DFT results

Crystal; Space group; System; Theory; Remark; Result
CuInAl₄S₈; R3m; biaxially strained by -1% in the (112̄0) plane; SevenNet-0 (machine-learned potential); -; "E_strained − E_unstrained 1.785 meV per atom; ⟨σ∥⟩ (tension positive) -1.532 GPa"
MoO3; -; sheet, +0.75% biaxial strain in its plane; GLLB-SC; -; conduction-band effective mass 0.75 m0
PtGe₂; Pnnm; biaxially strained by +2% in the (001) plane; DFT-LDA; -; DOS within ~0.2 eV of EF 0.382 states/eV per atom
EuRh₂As₂; I4/mmm; -; MACE-MPA-0 (machine-learned potential); -; average volume per atom 19.9 Å³/atom
CsRbPdBr5F; Imm2; -; rSCAN; -; conduction-band effective mass 0.71 m0
Sn₃GeO₈; C2/m; biaxially strained by +3% in the (001) plane; PET-OMat-S (machine-learned potential); -; average volume per atom 12.1 Å³/atom
Sn₂SiGeO₈; Pmmm; -; DFT-LDA; doubtful: it includes the strain energy of another functional's geometry; energy per atom referenced to the Imm2 atomic arrangement 20.56 meV per atom
YInGa₂O₆; Cm; under uniaxial strain of +1.2% in the [100] direction; DFT (PBE); -; average volume per atom 12.8 Å³/atom